Q: What does r2SCAN meta-GGA give for Mo₄InB₂P (P6̄m2)?
A: The mean atomic volume is 13.9 Å³/atom.

Q: What does r2SCAN meta-GGA give for intermetallic La₂Ag₃NiAl₂ (P3m1)?
A: The mean atomic volume is 21.9 Å³/atom.

Q: What does r2SCAN meta-GGA give for KCaBr₃ (potassium calcium bromide) (Cmcm) (biaxially strained by -2.25% in the (001) plane)?
A: The mean atomic volume is 31.4 Å³/atom.

Q: What does PET-OMat-S (machine-learned potential) give for half-Heusler TiIrAs?
A: The mean atomic volume is 17.6 Å³/atom.